Computed values

Compound  Space group  Case  Theory  Remark  Result  experimental value
Al2CoCu  P4/mmm  +2.4% uniaxial strain along [110], other dimensions held  LDA  -  lowest zone-center optical phonon frequency (negative if imaginary) 148.8 cm-1  -
NaGaS₂  P6̄m2, #187  -  PBE+D3(BJ)  -  cell volume per atom 23.9 Å³/atom  -
kesterite Cu₂ZnSnS₄  -  -0.75% uniaxial strain along [001]  GGA-PBEsol  -  mean lateral strain ε_lat 0.296 %  -
TaHfC₂  P6̄m2, #187  on the lattice of TaNbC2  WC  -  mean density of states in a window of roughly ±0.2 eV centred on EF 0.269 states/eV per atom; mean Fermi velocity ⟨vF⟩ 6.316 10⁵ m/s  -
HfSSe  P3m1, #156  -  PBE+D3(BJ)  -  lowest zone-center optical phonon frequency (negative if imaginary) 111.2 cm-1  -
CsBa₂AsCl₂  P6̄m2, #187  +1.5% uniaxial strain along [11-20]  GW (G0W0@PBE)  -  calculated Eg (direct) 1.744 eV  -
CoPt  Pmma, #51  -  GGA-PBEsol  -  nearest-neighbor distance averaged over all atoms 2.579 angstrom; lattice parameter a 4.251 angstrom; b lattice parameter 2.669 angstrom; unit-cell parameter c 4.554 angstrom; Co-site bond length averaged over the 12 nearest neighbours 2.628 angstrom  -
PbSrZr₂O₆  P4/mmm, #123  -  HSE06@PBE  -  calculated Eg (direct) 4.457 eV  -
AsNbO₄  Cmmm, #65  -  mBJ  -  me* 0.32 m_0  -
Zr3NbN4  I4/mmm  -  r²SCAN  -  cell volume per atom 11.7 Å³/atom  -
1T-HfS2  P-3m1  -  PBE+D3(BJ)  doubtful  cell volume per atom 21.5 Å³/atom  -
hexagonal LaCl₃  -  +3.6% biaxial strain in the (0001) plane  GGA-PBE  -  ε(0) 10.5  unstrained LaCl3 (hexagonal, P63/m): static permittivity = 9.66 (single crystal, along c, 293 K, IR reststrahlen reflection fit)